DFT results

Crystal; System; Theory; Remark; Length of the new Br-Mo bond in the product [Å]; Length of the new B-O bond in the product [Å]
MoO3(010) (α phase, bare surface); ligand transfer O* + BBr3 → O-BBr2* + Br*, which hands Br to a top Mo atom (originally bonded to 6 O), simulation cell with a 1.29 nm² cross-section parallel to the surface; r²SCAN+rVV10; the slab may be too thin; 2.52; 1.35